Calculations on the (110) surface of Ni3Sn2Sb (Cmcm) (11.8 Å film) with HSE06 yield a theoretical band gap of 0.0 eV.
With WC, we obtain for VWMoGe6 (vanadium tungsten molybdenum germanide) (Fmm2, #42) a density of states within about 0.2 eV of the Fermi level of 0.392 states/eV per atom.
Calculations on ordered CaPdAs0.75P0.25 (Fmm2, #42) with SOGGA (remark: doubtful: it includes the strain energy of another functional's geometry) yield an energy of mixing from CaPdAs and CaPdP in the P-6m2 structure of 0.886 meV/atom.
With SOGGA, we obtain for the V_I^{0} defect in a sheet of BaPbI (barium lead iodide) (24 atoms per supercell) (remark: doubtful) a net spin moment of the cell of 0.500 μB and a largest spin moment on one atom of 0.022 μB.
With MS1, we obtain for Zr substituting for V in TiVMo6 (P4/mmm) (1 in 4) (remark: doubtful: it includes the strain energy of another functional's geometry) a substitution energy of 0.8 eV.
With r2SCAN, we obtain for the As_Ti defect in Sn2TiO4 (tin titanium oxide) (P4_2/mbc, #135) (1 of 4 replaced) (remark: doubtful: the k-mesh, or the interpolation on it, may be too coarse) a net spin moment of the cell of 0.500 μB and a largest spin moment on one atom of 0.260 μB.
With r2SCAN, we obtain for P substituting for O (5-fold site) in Sr3V2O8 (R-3m) (1 in 32) a net spin moment of the cell of 1 μB and a largest spin moment on one atom of 0.413 μB.
Calculations on the V_Sn^{0} defect in Pb3SSe3Sn (Amm2, #38) (32-atom supercell, elemental reference states) with PBEsol yield a defect formation energy of 1.6 eV.
With LDA, we obtain for a (10-10)-oriented surface of Pb6STe5 (P-3m1, #164) (11.7 Å slab) a theoretical smallest direct gap of 0.425 eV.
Calculations on a (010)-oriented surface of Be2ZnTe3 (beryllium zinc telluride) (Cc, #9) (12.2 Å slab) with MACE-MPA-0 (machine-learned potential) yield a surface energy of 0.3 J/m².
Calculations on the V_Zn^{0} defect (site 1 of 2) in Mg3Zn4O7 (magnesium zinc oxide) (C2/m, #12) (42 atoms per supercell) with PBEsol (remark: doubtful: the moment doesn't fit the electron count, so bands are partly filled on this k-mesh) yield a net spin moment of the cell of 1.619 μB and a largest spin moment on one atom of 0.130 μB.
Calculations on a (001)-oriented surface of intermetallic V11Co (Immm, #71) (12.3 Å slab) with PBEsol yield a surface energy of 3.0 J/m².
Calculations on a thin (11-20)-oriented layer of ordered Ba0.5Sr0.5CuSi (thickness of about 8 Å, with substitution of the outermost Ba by Cs) with PBEsol yield a density of states within about 0.2 eV of the Fermi level of 0.825 states/eV per atom.
With rMS-RPBEl, we obtain for body-centered cubic V a density of states within about 0.4 eV of the Fermi level of 1.627 states/eV per atom.
With r2SCAN, we obtain for C5Si3Ti2 (I-4m2, #119) a lattice constant a of 3.157 Å and a lattice constant c of 22.91 Å.
Calculations on a neutral Sr vacancy (next to 7 Cu and 6 Sr) in Sr4Cu3Ga (Pmm2) (32-atom cell) with r2SCAN yield a density of states within about 0.4 eV of the Fermi level of 0.634 states/eV per atom.
Calculations on Hg2ZnTe3 (P3m1) with r2SCAN+D3(BJ)-ATM yield a volume of 33 Å³ per atom.
Calculations on a (11-20)-oriented surface of La3ZnN (lanthanum zinc nitride) (R-3c, #167) (3.5 Å slab) with PBEsol yield a surface energy of 1.0 J/m².
Calculations on the V_C^{0} defect in CsCuC2 (cesium copper carbide) (P4_2/mmc, #131) (32-atom supercell, elemental reference states) with SevenNet-l3i5 (machine-learned potential) yield a defect formation energy of 2.6 eV.
With PBEsol, we obtain for Hf substituting for Y in YNiAl5 (P4/mmm) (16.7% Hf) a density of states within about 0.4 eV of the Fermi level of 0.336 states/eV per atom.
Calculations on the Si_i^{0} defect in ordered Ge0.625Si0.375 (Amm2, #38) (48 atoms per supercell) with r2SCAN (remark: doubtful: the result may have an error that comes from the set-up or the analysis) yield a largest shift of a host atom of 2.256 Å.
With r2SCAN+D3(BJ), we obtain for LaY4Se5 (lanthanum yttrium selenide) (R-3m, #166) a density of states within about 0.2 eV of the Fermi level of 0.505 states/eV per atom.
Calculations on NiCo3Al2 (P4/mmm) with r2SCAN (remark: doubtful) yield a volume of 11 Å³ per atom.
With HSE06, we obtain for the Al_Ga defect in intermetallic Sc4Pd2CuGa (R-3m, #166) (1 of 4 replaced) a density of states within about 0.4 eV of the Fermi level of 0.474 states/eV per atom.